Simulation summary

Crystal, Space group, Method, Result
Mn2Pd6B, Fm-3m, r2SCAN, formation energy per atom -0.45 eV per atom
K2Ag2PbF6, C2/m, r²SCAN shifted to the HSE06 gap, refractive index in the long-wavelength limit 1.65; electronic dielectric constant 2.71; RI at 589 nm 1.68; Δn(λ → ∞) 0.034; refractive-index anisotropy at 589 nm 0.033; Vd 28
Mn2PS6, P-31m, r²SCAN+rVV10, E(VB) − E(VB−1) in the spin channel of the valence-band maximum 0.54 eV
C6H4Ag2AsNO6, P2_1, r²SCAN+rVV10, formation energy per atom -0.33 eV per atom
yttrium oxynitrate, Pcca, r²SCAN+rVV10, conduction-band mass along the layers 9.2 m_e; m*_DOS (electrons) 14 m_e; CB effective density of states at 300 K 1.4e+21 per cm³; spacing of the two lowest CBs 0.00 eV; effective hole mass 2.6 m_e; in-plane mh* 1.7 m_e
C2H7BaO8P, P2_1/c, r²SCAN+rVV10, Ba 5p electron count per atom (filled states) 6.0; occupied Ba 5p band center relative to the valence band maximum -9.95 eV; H 1s electron count per atom (filled states) 0.4; occupied H 1s band center relative to the valence band maximum -6.49 eV; C 2p electron count per atom (filled states) 2.2; occupied C 2p band center relative to the valence band maximum -5.13 eV
Ba2CuZn6Ga, R-3m, r2SCAN, Cu quadrupolar coupling magnitude 3.38 MHz; highest zero-field quadrupole resonance frequency of the Cu nuclei 1.69 MHz; zinc electric field gradient (Vzz) -5.19 ×10²¹ V/m²; EFG asymmetry (Zn) 0.13; Zn quadrupolar coupling magnitude 15.3 MHz; highest zero-field quadrupole resonance frequency of the Zn nuclei 4.58 MHz
Zr4InGeC2, P-6m2, r2SCAN, imaginary part of the interband dielectric function at 0.5 eV 28; imaginary part of the interband dielectric function at 0.75 eV 27; imaginary part of the interband dielectric function at 1 eV 35; imaginary part of the interband dielectric function at 1.25 eV 27; imaginary part of the interband dielectric function at 1.5 eV 22; imaginary part of the interband dielectric function at 2 eV 18
SrNi4Ga8, I4/mmm, r2SCAN, electronic DOS at the Fermi energy 0.33 per eV per atom
SrCuSn2, Cmcm, r2SCAN, mean Bader charge on strontium atoms 1.39 e; mean Bader charge on copper atoms -0.43 e; mean Bader charge on tin atoms -0.48 e
C9H11NO5, P21, r²SCAN+rVV10, C11 23.6 GPa; C12 11.0 GPa; C13 11.7 GPa; C22 24.0 GPa; C23 11.5 GPa; C33 22.5 GPa
Hf7Co2As2, Imm2, r2SCAN, reflectivity for light of wavelength 450 nm 48 %; reflectivity for light of wavelength 550 nm 49 %; reflectivity for light of wavelength 633 nm 48 %; reflectivity for light of wavelength 650 nm 48 %